First-principles data

DD-RSH-CAM run on BaIn2O4 (#14), substitutional potassium on the barium site (K_Ba), reduced coordinates (0.08, 0.24, 0.44), position 4e finished: emission bandwidth at 300 K for electron capture by a center of charge 0 = 0.69 eV